Calculations on Ba1 Ca1 O4 Sr2 in Cmmm with r²SCAN yield a lowest optical phonon at the zone centre (negative if imaginary) of 83.12 cm⁻¹, a mean electronic relative permittivity of 3.671 and a long-wavelength refractive index (mean over directions) of 1.916.

Calculations on rocksalt InP in Fm3̄m (-1.5% uniaxial strain along [111]) with GGA-PBEsol yield a lowest optical phonon at the zone centre (negative if imaginary) of 173.9 cm⁻¹.

Calculations on ordered PtS₀.₇₅Se₁.₂₅ in P3m1 (+2% biaxial strain in the (0001) plane) with rVV10 yield a lowest optical phonon at the zone centre (negative if imaginary) of 26.29 cm⁻¹.

With MACE-MPA-0 (machine-learned potential), we obtain for Fe1 Ge1 Ni2 in Fm3̄m a lowest optical phonon at the zone centre (negative if imaginary) of 154.9 cm⁻¹.

With LDA, we obtain for Bi1 Ge1 Sb1 Se4 in R3m a lowest optical phonon at the zone centre (negative if imaginary) of 47.11 cm⁻¹.

With PET-OMat-S (machine-learned potential), we obtain for Al3 Nb1 Rh2 in P4/mmm (+1% biaxial strain in the (001) plane) a lowest optical phonon at the zone centre (negative if imaginary) of 105.1 cm⁻¹.

With GGA-PBEsol, we obtain for Al3 Cu1 Pt2 in P3̄m1 a lowest optical phonon at the zone centre (negative if imaginary) of 55.72 cm⁻¹, a resistivity from phonons at 300 K (in the basal plane) of 11.49 μΩ cm, a resistivity from phonons at 300 K (along c) of 19.53 μΩ cm, an electron-phonon coupling constant λ of 0.470 and an electrons' mean free path at 300 K of 13.76 nm.

Calculations on Al1 Co4 Ga5 Ir2 in I4/mmm with GGA-PBEsol yield a lowest optical phonon at the zone centre (negative if imaginary) of 90.07 cm⁻¹.

With PET-OMat-S (machine-learned potential), we obtain for MoMn5 in C2/m a lowest optical phonon at the zone centre (negative if imaginary) of 123.6 cm⁻¹.

With GGA-PBEsol, we obtain for Cd2 Hg2 Se3 Te1 in P3m1 a lowest optical phonon at the zone centre (negative if imaginary) of 19.34 cm⁻¹.

Calculations on Ag1 Br6 Fr2 Lu1 in Fm3̄m (+0.75% uniaxial strain along [110]) with r²SCAN yield a lowest optical phonon at the zone centre (negative if imaginary) of 24.10 cm⁻¹, a mean electronic relative permittivity of 3.429 and a long-wavelength refractive index (mean over directions) of 1.852.

With PET-OMat-S (machine-learned potential), we obtain for P2 Si2 Ta1 V1 in P4mm (on the lattice of TaVSi2As2) a lowest optical phonon at the zone centre (negative if imaginary) of 139.3 cm⁻¹.